Calculated properties

## Zr4O [Pm-3m]
r²SCAN results
phonon-limited resistivity at 300 K: 20.4 μΩ cm

## BaAuAl₂Ge (barium gold aluminum germanide) [I4mm, tetragonal]
r²SCAN results
phonon-limited resistivity at 300 K: 26.8 μΩ cm

## ZrMo₃Ga₂C₂ (zirconium molybdenum gallium carbide) [P3m1, trigonal]
PBEsol results
phonon-limited resistivity at 300 K: 39.6 μΩ cm

## GaMo₄C₂As [P-6m2, hexagonal]
PBEsol results
phonon-limited resistivity at 300 K: 43.5 μΩ cm

## intermetallic AgIr₂Sn₂ [P-3m1, trigonal]
r²SCAN results
phonon-limited resistivity at 300 K: 14.0 μΩ cm

## ZrNb₂WP₄ (zirconium niobium tungsten phosphide) [Pmm2, orthorhombic], on the lattice of TaNb2WP4
r²SCAN results
phonon-limited resistivity at 300 K: 46.7 μΩ cm

## NbV2C2 [R-3m]
r²SCAN results
phonon-limited resistivity at 300 K: 17.1 μΩ cm

## ordered LaTe₀.₅S₀.₅ [P6₃/mmc, hexagonal]
r²SCAN results
remark: doubtful
phonon-limited resistivity at 300 K: 47.3 μΩ cm